gamma-Ge3N4 (Fd-3m), +3% [111] uniaxial strain
functional: HSE
calculated band gap: 2.98 eV

Ta2Pd5RuSi4 (I4/mmm)
functional: PET-MAD-S 1.6 (machine-learned potential)
energy of formation: -0.30 eV/atom

ZrTiNSe (P-6m2)
functional: LDA
density of states within about 0.2 eV of the Fermi level: 0.419 states/eV per atom

AlAuS2 (P2/c), +0.75% [001] uniaxial strain
functional: HSE
remark: without LO-TO splitting
top optical phonon: 442 cm-1

Ag2CdSSiTe3 (Cm)
functional: HSE
mean electron mass: 0.14 m_e

CrCu8 (I4/mmm)
functional: HSEsol
density of states within about 0.2 eV of the Fermi level: 0.224 states/eV per atom
spin polarisation near the Fermi level: -17.83 %
largest spin moment on one atom: 3.818 μB

BSe (R-3m), biaxial ε∥ = -0.8%, (0001) plane
functional: PET-MAD-S 1.6+D3(BJ) (machine-learned potential)
volume: 15.5 Å³/atom

GaLaNi2 (R-3m)
functional: r²SCAN-L
density of states within about 0.2 eV of the Fermi level: 0.731 states/eV per atom
mean Fermi velocity: 3.916 10⁵ m/s

CdGaAlSeS2Te (P1), on the lattice of MgGaAlSeS2Te
functional: HISS
calculated band gap: 3.06 eV

AlCuIn4Te8 (P-42m)
functional: r²SCAN+D3(BJ)-ATM
remark: doubtful
mean electron mass: 0.20 m_e

PYZn (P-6m2), in the unit cell of YCuP
functional: optPBE-vdW
density of states within about 0.2 eV of the Fermi level: 0.121 states/eV per atom
resistivity times mean free path, ρλ (mean over directions): 79.25 10⁻¹⁶ Ω m²
resistivity times mean free path, ρλ (in the basal plane): 76.46 10⁻¹⁶ Ω m²

wurtzite MgTe (P63mc), biaxial ε∥ = -1.5%, (0001) plane
functional: GGA-PBEsol
energy relative to the unstrained cell: 2.836 meV/atom
mean in-plane stress, positive in tension: -0.909 GPa

CNNbTi (P4mm)
functional: GGA-PBEsol
remark: without LO-TO splitting
top optical phonon: 688 cm-1

BiI6Li2Na (R3), biaxial ε∥ = +1.5%, (0001) plane
functional: r²SCAN
energy relative to the unstrained cell: 1.468 meV/atom
mean in-plane stress, positive in tension: 0.423 GPa

Cd5PbTe6 (R3)
functional: PBE0
calculated band gap: 1.71 eV

MoN6Zr5 (P-3m1)
functional: r²SCAN
density: 7.515 g/cm³
mean distance to the nearest neighbour: 2.262 Å
lattice constant a: 3.231 Å
lattice constant c: 15.55 Å
mean distance from the Mo site to its 6 nearest neighbours: 2.222 Å